Crystal; measured; Theory; ΔE_v (film relative to the substrate) [eV]; ΔE_c (film relative to the substrate) [eV]
hexagonal gallium nitride (0001)A deposited on cubic silicon (111), coincidence cell 4; the interface of GaN with Si: valence band offset 1.8 eV (in size), conduction band offset 0.5 eV (in size); r2SCAN+rVV10 with HSE06 band edges; -1.04; 1.05
orthorhombic Ag₂BaSnSe₄ (001) deposited on tetragonal copper gallium diselenide (101); -; r2SCAN+rVV10 with HSE06 band edges; 0.553; 0.0618
trirutile-type magnesium tantalate (100) deposited on cubic barium stannate (100); -; r2SCAN+rVV10 with HSE06 band edges; -0.430; 1.43
cubic antiperovskite Sr₃BiN (110) deposited on monoclinic arsenic telluride (001); -; r2SCAN+rVV10 with HSE06 band edges; 0.456; 0.515
hexagonal lithium phosphide (0001) deposited on hexagonal scandium oxysulfide (0001); -; r2SCAN+rVV10 with HSE06 band edges; 2.23; 0.270
rhombohedral Ca₂PI (101̄1) deposited on α-CaF₂ (111), coincidence cell 2; -; r2SCAN+rVV10 with HSE06 band edges; 5.51; -1.65
titanium dioxide (110) [P4₂/mnm] deposited on cubic titanium cobalt antimonide (110); -; r2SCAN+rVV10 with HSE06 band edges; -2.52; -0.545
trigonal tellurium (101̄0) deposited on monoclinic strontium metasilicate (101̄); -; r2SCAN+rVV10 with HSE06 band edges; 3.68; -2.36
Pnma BaBr2(001) on R-3c Al2O3(11-23), fit 4; -; r2SCAN+rVV10 with HSE06 band edges; 0.997; -2.01
rhombohedral ZnPdF₆ (0001) deposited on hexagonal tungsten diselenide (0001); -; r2SCAN+rVV10 with HSE06 band edges; -3.40; -0.918
trigonal hafnium disulfide (0001) deposited on tetragonal tin dioxide (100); -; r2SCAN+rVV10 with HSE06 band edges; 1.94; 0.933
cubic potassium magnesium fluoride (100) deposited on tetragonal Ga₂AsP (001) [zincblende (100)]; -; r2SCAN+rVV10 with HSE06 band edges; -4.87; 3.17